According to r2SCAN, orthorhombic LaMg4Rh (Pmma) has a resistivity × MFP, worst axis of 31.5 ×10⁻¹⁶ Ω m². At the r²SCAN+rVV10 level, C8H16CuN8Pt (P-1) shows an absolute local spin moment on Cu including SOC of 0.64 μ_B and a total spin magnetic moment with spin-orbit coupling of 1.00 μB per formula unit. According to r²SCAN+U, tetragonal Cs2V5O13 (I4mm) has an electron effective mass in the ab plane of 1.7 m_e. At the r2SCAN level, orthorhombic SrMgSi2 (Pnma) shows a Sr 4d PDOS at EF (states/eV/Sr atom) of 0.45 and a Si 3p PDOS at EF (states/eV/Si atom) of 0.21. At the r²SCAN+rVV10 level, monoclinic K2ThSnS4 (P2/m) shows a cell volume per atom of 27.6 A^3/atom. According to r2SCAN, monoclinic Y5Zr (Cm) has an average net Bader charge per Y atom of 0.46 e and an average net Bader charge per Zr atom of -2.15 e. At the r2SCAN level, tetragonal YbMn4Al8 (I4/mmm) shows an Al 3p orbital occupancy per atom of 2.2 and an occupied Al 3p band center relative to the Fermi level of -3.54 eV. At the HSE06 level, C10H13NO4 (P-1) shows a theoretical minimum vertical gap between the valence and conduction bands of 4.73 eV and a theoretical band gap with SOC of 4.69 eV.